compound	case	method	remark	entropy change from crystal to vapour at 298 K and a pressure of 1 bar [J/(mol K)]
sublimation 1/2 Ga2(C7H13N2)2(Me)4(s) → GaC9H19N2(g) (C7H13N2 has SMILES CC(C)[N-]C1=NCCC1)	hypothetical molecular crystal, P21/c, primitive cell containing 2 f.u., structure prototype: the Al analog	rev-vdW-DF2	this method missed its lab check on differences between like compounds; probably too high, as the crystal has no thermal expansion or disorder	264
sublimation 1/2 Al2(C2H7N2)2(Me)4(s) → AlC4H13N2(g) (C2H7N2 has SMILES CN(C)[NH-])	molecular lattice, sp. gr. P-1, primitive-cell Z = 1, hypothetical packing borrowed from the Ga congener	rev-vdW-DF2	this method missed its lab check on differences between like compounds; probably too high, as the crystal has no thermal expansion or disorder; a very soft mode may overstate the entropy and pressure	220